Relaxed structures from a DFT study of these cases:
- Pd in place of one Ta atom in the top plane of the Ta(110) surface
- Pd in place of one Ta atom 2.2 Å below the Ta(110) surface
- Pd in place of one Ta atom 4.6 Å below the Ta(110) surface

They can include metastable forms, forms that only their symmetry keeps from distorting, and reference structures, such as a clean host or a free molecule. Many lattices were held, and may come from another functional. Learned potentials proposed many of the starting structures, and made any amorphous part.

A slab (1 Pd and 47 Ta atoms), relaxed in rev-vdW-DF2 with the first 16 atoms held:
48
Lattice="8.0841 0 0 -2.6947 7.6218 0 0 0 25.2" pbc="T T F"
Ta 4.042 0 5.5
Ta 6.737 0.953 5.5
Ta 1.347 1.906 5.5
Ta 4.042 2.858 5.5
Ta -1.347 3.811 5.5
Ta 1.347 4.764 5.5
Ta 4.042 5.716 5.5
Ta -1.347 6.669 5.5
Ta 0 0 7.834
Ta 2.695 0.953 7.834
Ta 5.389 1.906 7.834
Ta 0 2.858 7.834
Ta 2.695 3.811 7.834
Ta 5.389 4.764 7.834
Ta 0 5.716 7.834
Ta 2.695 6.669 7.834
Ta 4.04 0.003 10.146
Ta 6.735 0.951 10.15
Ta 1.35 4.767 10.15
Ta 4.045 5.716 10.147
Ta 1.345 1.909 10.154
Ta 4.043 2.859 10.157
Ta -1.343 3.81 10.154
Ta -1.347 6.67 10.157
Ta 0.003 0.007 12.5
Ta 2.691 0.959 12.492
Ta 5.395 1.911 12.501
Ta 0.002 2.861 12.535
Ta 2.693 3.811 12.5
Ta 5.397 4.762 12.492
Ta 0.001 5.715 12.5
Ta 2.697 6.672 12.479
Ta 4.034 0.012 14.832
Ta 6.716 0.924 14.832
Ta 1.364 1.9 14.837
Ta 4.045 2.862 14.82
Ta 6.726 3.825 14.837
Ta 1.374 4.801 14.832
Ta 4.056 5.713 14.833
Ta -1.344 6.673 14.82
Pd 0.004 2.863 16.969
Ta 2.701 0.956 17.065
Ta 5.365 1.889 17.052
Ta 2.726 3.837 17.052
Ta 5.391 4.77 17.065
Ta 0.015 5.754 17.052
Ta 2.698 6.674 17.1
Ta 5.382 7.593 17.052

A slab (1 Pd and 47 Ta atoms), relaxed in rev-vdW-DF2 with the first 16 atoms held:
48
Lattice="8.0841 0 0 -2.6947 7.6218 0 0 0 25.2" pbc="T T F"
Ta 4.042 0 5.5
Ta 6.737 0.953 5.5
Ta 1.347 1.906 5.5
Ta 4.042 2.858 5.5
Ta -1.347 3.811 5.5
Ta 1.347 4.764 5.5
Ta 4.042 5.716 5.5
Ta -1.347 6.669 5.5
Ta 0 0 7.834
Ta 2.695 0.953 7.834
Ta 5.389 1.906 7.834
Ta 0 2.858 7.834
Ta 2.695 3.811 7.834
Ta 5.389 4.764 7.834
Ta 0 5.716 7.834
Ta 2.695 6.669 7.834
Ta 4.043 5.717 10.137
Ta 6.744 0.959 10.156
Ta 1.348 1.906 10.151
Ta 4.036 2.853 10.156
Ta 6.732 3.815 10.151
Ta 1.345 4.757 10.156
Ta -1.343 6.678 10.156
Ta 1.353 7.619 10.151
Ta 2.708 0.947 12.461
Ta 5.391 1.908 12.504
Ta -0.01 2.869 12.461
Ta 2.699 3.817 12.479
Ta 5.39 4.767 12.497
Ta 0.002 5.719 12.504
Ta 2.697 6.671 12.497
Ta 5.388 7.62 12.479
Ta 6.741 0.961 14.823
Pd 1.35 1.909 14.753
Ta 4.042 2.856 14.823
Ta 6.731 3.819 14.8
Ta 1.345 4.763 14.823
Ta 4.044 5.719 14.823
Ta -1.341 6.676 14.823
Ta 1.357 7.619 14.8
Ta 2.687 0.963 17.038
Ta 5.392 1.909 17.048
Ta 0.012 2.854 17.038
Ta 5.399 4.762 17.045
Ta 0.002 5.72 17.048
Ta 2.689 6.678 17.045
Ta 2.708 3.83 17.077
Ta 5.38 7.609 17.077

A slab (1 Pd and 47 Ta atoms), relaxed in rev-vdW-DF2 with the first 16 atoms held:
48
Lattice="8.0841 0 0 -2.6947 7.6218 0 0 0 25.2" pbc="T T F"
Ta 4.042 0 5.5
Ta 6.737 0.953 5.5
Ta 1.347 1.906 5.5
Ta 4.042 2.858 5.5
Ta -1.347 3.811 5.5
Ta 1.347 4.764 5.5
Ta 4.042 5.716 5.5
Ta -1.347 6.669 5.5
Ta 0 0 7.834
Ta 2.695 0.953 7.834
Ta 5.389 1.906 7.834
Ta 0 2.858 7.834
Ta 2.695 3.811 7.834
Ta 5.389 4.764 7.834
Ta 0 5.716 7.834
Ta 2.695 6.669 7.834
Ta 6.739 0.95 10.136
Ta 4.039 2.859 10.136
Ta -1.342 3.818 10.134
Ta 1.341 7.612 10.135
Ta 1.347 1.904 10.151
Ta 1.349 4.76 10.156
Ta 4.041 5.715 10.151
Ta -1.351 6.67 10.156
Ta 2.678 0.952 12.475
Pd 5.387 1.902 12.478
Ta 0.012 2.853 12.474
Ta 2.68 3.817 12.478
Ta 5.38 4.773 12.475
Ta -0.002 5.713 12.483
Ta 2.699 6.653 12.475
Ta -2.684 7.61 12.478
Ta 6.738 0.946 14.815
Ta 1.345 1.902 14.787
Ta 4.036 2.857 14.815
Ta -1.346 3.813 14.797
Ta 1.347 4.758 14.793
Ta 4.039 5.712 14.787
Ta -1.353 6.667 14.793
Ta 1.34 7.612 14.797
Ta 2.696 0.947 17.029
Ta 5.386 1.901 17.027
Ta -0.007 2.855 17.028
Ta 2.676 3.818 17.04
Ta 5.39 4.756 17.028
Ta 2.689 6.668 17.028
Ta -2.681 7.606 17.04
Ta -0.003 5.712 17.065
